DFT results

Within DFT (r2SCAN), Li2NaO9Ta3 (#164) is found to have a hole mass (harmonic mean over directions) of 1.713 m_e.